First-principles data

crystal & space group & method & result \\
\hline
CaTi3Bi4 & Fmmm & r²SCAN & ω_log (r2SCAN) 15.8 meV; λ_ep⟨(ħω)²⟩ with the r²SCAN functional 103 meV² \\
InTaSe2 & P-6m2 & r2SCAN+rVV10 & formation enthalpy -0.72 eV/atom \\
Ca3SbP & Pm-3m & r2SCAN+rVV10 & calculated Kane energy E_P of the lowest direct interband transition 1.56 eV \\
TlBiTi2O6 & R3m & r²SCAN & calculated density 7.73 g/cm3; decomposition energy ΔE_d (compound minus competing phases) 92 meV/atom; cohesive energy per atom 5.45 eV/atom \\